According to PBEsol, the vacancy-N pair (V_Si–N_i) in OsSi in Pm-3m, cubic (remark: not checked against measurements) has a formation energy relative to that of N's most stable site (extreme Os-rich limit, where a native defect costs no energy) of 0.00 eV, a formation energy relative to that of N's most stable site (extreme Si-rich limit, where a native defect costs no energy) of 2.26 eV and a formation energy relative to that of N's most stable site (chemical potentials midway between their two extremes) of 0.00 eV.